Simulation summary

DFT-r2SCAN gives 2H-calcium digermanide a formation energy per atom of -0.6 eV atom⁻¹. DFT-r2SCAN predicts that tetragonal MgMnPt6 (space group P4/mmm) has a DOS at the Fermi level of 0.76 per eV per atom. r2SCAN+U gives trigonal FeSnIrO6 (space group P-31c) a Drude plasma frequency of 1.13 eV, a vF,rms of 1.58 ×10⁵ m/s, a λ × ρ0 of 65.9 ×10⁻¹⁶ Ω m², a minimum unscreened plasma frequency of 0.44 eV, a largest principal plasma frequency of 1.35 eV and a resistivity × MFP along the best axis of 47.2 ×10⁻¹⁶ Ω m². r2SCAN+rVV10 predicts that rhombohedral aluminium arsenite (space group R-3) has an energy separation ΔE to the next valence band of 1.11 eV.